Q: What does r²SCAN+rVV10 give for S3SnSr2 (Immm)?
A: The energy of formation is -1.8 eV per atom.

Q: What does r2SCAN give for Cr4HfV (F-43m)?
A: The energy of formation is 0.2 eV per atom.

Task: estimate the r²SCAN+rVV10 result for BiEuHgK (F-43m).
Answer: energy of formation -0.7 eV per atom

Q: What does r2SCAN give for Ag2La4N (P21/m)?
A: The energy of formation is -0.5 eV per atom.

Q: What does r²SCAN+rVV10 give for CdCeRbTe3 (Cmcm)?
A: The energy of formation is -1.3 eV per atom.

Task: estimate the r2SCAN result for Cu5Pt6Zr (Cmmm).
Answer: energy of formation -0.5 eV per atom

Q: What does r²SCAN+rVV10 give for La4P3S (Cmmm)?
A: The energy of formation is -2.0 eV per atom.

Task: estimate the r2SCAN result for KNa3O4Ti (P-1).
Answer: energy of formation -2.3 eV per atom

Task: estimate the r2SCAN result for bixbyite O3Yb2.
Answer: energy of formation -3.5 eV per atom
Measurements on it find a formation enthalpy of -1810 kJ/mol (C-type cubic (bixbyite), 298 K).

Q: What does r2SCAN give for As3Ni2 (R-3c)?
A: The energy of formation is -0.2 eV per atom.

Task: estimate the r²SCAN+rVV10 result for AgS2Tl3 (C2/m).
Answer: energy of formation -0.3 eV per atom

Task: estimate the r2SCAN result for B4MgV (Immm).
Answer: energy of formation -0.5 eV per atom

Task: estimate the r²SCAN+rVV10 result for C16H17NO4S2 (P-1).
Answer: energy of formation -0.2 eV per atom

Task: estimate the r2SCAN result for GePt2SiTi2 (Pm).
Answer: energy of formation -1.0 eV per atom

Task: estimate the r2SCAN result for Ge2La6Ni (P-62m).
Answer: energy of formation -0.6 eV per atom

Q: What does r2SCAN give for CuIr2Zn5 (I4/mmm)?
A: The energy of formation is -0.2 eV per atom.

Q: What does r²SCAN+rVV10 give for CsI3Li2 (P-4m2)?
A: The energy of formation is -1.5 eV per atom.

Q: What does r²SCAN+rVV10 give for Ba4OSb2 (P21/m)?
A: The energy of formation is -1.8 eV per atom.

Task: estimate the r²SCAN+rVV10 result for NiSr2 (C2/m).
Answer: energy of formation 0.0 eV per atom

Q: What does r2SCAN give for CaIr2Ta (P4/mmm)?
A: The energy of formation is -0.6 eV per atom.

Task: estimate the r²SCAN+rVV10 result for As3Ba8Cl4P (R-3m).
Answer: energy of formation -2.0 eV per atom

Q: What does r²SCAN+rVV10 give for C10H5F4MnO2 (P-1)?
A: The energy of formation is -0.5 eV per atom.

Q: What does r2SCAN give for Au3Ga4Sr (P4/mmm)?
A: The energy of formation is -0.5 eV per atom.

Q: What does r2SCAN give for CaGaSr3 (P42/mnm)?
A: The energy of formation is -0.2 eV per atom.

Q: What does r2SCAN give for Ac2Cs2O10Ti3 (I4/mmm)?
A: The energy of formation is -3.3 eV per atom.

Task: estimate the r2SCAN result for Ca3Ge5 (Cmcm).
Answer: energy of formation -0.5 eV per atom

Task: estimate the r²SCAN+rVV10 result for Br6CaSn2 (C2/m).
Answer: energy of formation -1.3 eV per atom

Task: estimate the r2SCAN result for Pd8Sn2S (Immm).
Answer: energy of formation -0.4 eV per atom

Q: What does r2SCAN give for CaYMg2Au4 (P4/mmm)?
A: The energy of formation is -0.7 eV per atom.

Task: estimate the r2SCAN result for BaCu4Ge2 (Cmmm).
Answer: energy of formation -0.2 eV per atom

Task: estimate the r²SCAN+rVV10 result for AgCdCl6Tl (P-31c).
Answer: energy of formation -1.0 eV per atom

Q: What does r2SCAN give for Y2Cu4Ga3Si (P-4m2)?
A: The energy of formation is -0.5 eV per atom.